DFT results

Q: What does HSE06 on r2SCAN geometries give for a Zn atom (bonded to 4 O at 1.96 to 2.17 Å) in amorphous oxide of Ga and Zn in the atomic ratio 1:5 (defect-free, melt-quenched sample 7) (remark: such values missed their lab check; a learned potential made the glass)?
A: The quadrupole coupling C_Q of ⁶⁷Zn is 26.8 MHz.

Task: estimate the HSE06 on r2SCAN geometries result for a Zn atom (neighbours O at 1.94, 1.96 and 2.03 Å; H at 1.66 Å; nearest metal Zn at 2.95 Å; 1.66 Å from the defect) at an O vacancy holding one H (charge +1; as H on metal; the missing O was bonded to 4 Zn; nearest metals Zn at 1.8 Å, Zn at 1.8 Å, Zn at 2.0 Å, Zn at 2.4 Å and Zn at 3.1 Å) in amorphous In-Zn oxide (In:Zn = 1:2) (remark: such values missed their lab check; a learned potential made the glass).
Answer: quadrupole coupling C_Q of ⁶⁷Zn -13.9 MHz and field-gradient asymmetry η 0.77

Q: What does DFT-r2SCAN give for a Zn atom (bonded to 4 O; 3.30 Å from the defect) at an O vacancy holding one H (charge -1; as H on metal; the missing O was bonded to 4 Zn; nearest metals Zn at 1.7 Å, Zn at 2.0 Å, Zn at 2.3 Å, Zn at 2.7 Å and Zn at 3.3 Å) in amorphous Ga-Zn oxide (Ga:Zn = 1:2) (remark: such values missed their lab check; a learned potential made the glass; it may ionize in a larger cell; metals trap two of the electrons, and in HSE06 such forms are almost never as stable as charge +1; includes a lasting rearrangement of the glass)?
A: The quadrupole coupling C_Q of ⁶⁷Zn is 26.4 MHz and the field-gradient asymmetry η is 0.86.

Q: What does HSE06 on r2SCAN geometries give for a Zn atom (bonded to 4 O at 1.90 to 2.04 Å) in amorphous multicomponent oxide with In, Ga and Zn cations in a mole ratio of 1:3:6 (defect-free, melt-quenched sample 7) (remark: such values missed their lab check; a learned potential made the glass)?
A: The quadrupole coupling C_Q of ⁶⁷Zn is 20.1 MHz.

Q: What does DFT-r2SCAN give for a Zn atom (with a share of the trapped electrons; neighbours O at 1.97, 2.00 and 2.05 Å; nearest metal In at 2.55 Å; 1.98 Å from the defect) at an O vacancy with one H 4.0 Å away (charge -1; as H on metal; the missing O was bonded to 4 Zn; the metals nearest to the vacant site are In at 1.9 Å, Zn at 2.0 Å, Zn at 2.0 Å, Zn at 2.0 Å and In at 3.2 Å) in amorphous oxide of In and Zn in the atomic ratio 1:5 (remark: such values missed their lab check; a learned potential made the glass; it may ionize in a larger cell; metals trap two of the electrons, and in HSE06 such forms are almost never as stable as charge +1)?
A: The quadrupole coupling C_Q of ⁶⁷Zn is 19.7 MHz and the field-gradient asymmetry η is 0.32.